First-principles data

At the BEEF-vdW on rev-vdW-DF2 geometries level, an ordered monolayer of the phosphonic acid C12H27O3P (R-PO(OH)2 → RPO3H* + ½ H2, R = dodecyl) on W(110) (clean surface) (coverage 4.72 molecules nm⁻², 1 per surface cell) (remark: not checked against measurements) shows a reaction energy per molecule (from the uncoated surface and the gas, negative if favourable) of -3.09 eV and a work function of the uncoated surface of 5.07 eV. According to rev-vdW-DF2, an ordered monolayer of the carboxylic acid C13H10O2 (R-COOH → RCOO* + ½ H2, R = biphenyl-4-yl) on bare TiN(100) (3.2 molecules per nm², 2 per cell) (remark: not checked against measurements) has a reaction energy per molecule (from the uncoated surface and the gas, negative if favourable) of -2.79 eV, a reaction energy per area (from the uncoated surface and the gas, negative if favourable) of -8.9 eV/nm² and a work function of the uncoated surface of 3.19 eV.